Calculated properties

Q: What does HSE06 + spin-orbit coupling give for electrons as charge carriers in tetragonal O19 Y2 Zr8 (P-4m2)?
A: The Seebeck coefficient α for a doping density of 1e+18/cm³ at 300 K is -442 uV/K, the Seebeck coefficient α for a doping density of 1e+19/cm³ at 300 K is -244 uV/K and the Seebeck coefficient α for a doping density of 1e+20/cm³ at 300 K is -67 uV/K.